NbSn3SSe7 (P3m1)
functional: r²SCAN+D3(BJ)
crystal density: 5.777 g/cm3
avg. NN distance rNN: 2.660 Å
cell length a: 3.728 Å
c: 24.69 Å
average distance from the Nb site to its 6 nearest neighbors: 2.646 Å